Calculated properties

* Rb3RhCl6 (P-3m1): SevenNet-0 (machine-learned potential) formation energy -1.54 eV/atom
* K2TeI2Br2 (Fmmm): HSE06 hybrid DFT formation energy -1.15 eV/atom
* Nb2Sr2O7 (Cmc21): LAK (remark: doubtful: it includes the strain energy of another functional's geometry) formation energy -3.17 eV/atom
* AlWTa2 (P4/mmm): vdW-DF3-opt2 (remark: doubtful: it includes the strain energy of another functional's geometry) formation energy -0.10 eV/atom
* BiIrSb (P21/c): PET-OMat-S (machine-learned potential) formation energy -0.19 eV/atom
* Hf6NO (R-3): HSE06 hybrid DFT (remark: doubtful: it includes the strain energy of another functional's geometry) formation energy -1.20 eV/atom
* V9Te5Se3 (P1): HSE06 hybrid DFT (remark: doubtful: it includes the strain energy of another functional's geometry) formation energy -0.56 eV/atom
* BaCaCoN2 (C2/m): PET-OMat-S (machine-learned potential) formation energy -0.56 eV/atom
* AuAg2NTe4 (P-421m): r2SCAN meta-GGA formation energy 0.36 eV/atom
* ZnCuPt2 (I4/mmm): PET-MAD-S 1.6 (machine-learned potential) formation energy -0.44 eV/atom
* Na3Ca2BiO6 (Fddd): LAK (remark: doubtful: it includes the strain energy of another functional's geometry) formation energy -2.17 eV/atom
* rock-salt CeO: GAM formation energy -2.55 eV/atom